Computed values

Compound; Functional; Remark; Rate per path of exchange with a surface atom (25 °C) [s⁻¹]; Rate per path of exchange with a surface atom (100 °C) [s⁻¹]; Rate per path of exchange with a surface atom (250 °C) [s⁻¹]; Rate per path of exchange with a surface atom (400 °C) [s⁻¹]
a single Pt adatom on Al(111) under 1.5% of biaxial compression; transition-state theory on r2SCAN+rVV10; "not checked against measurements; the prefactor is assumed, and may be tenfold off"; 530; 46000; 7.5e+06; 1.3e+08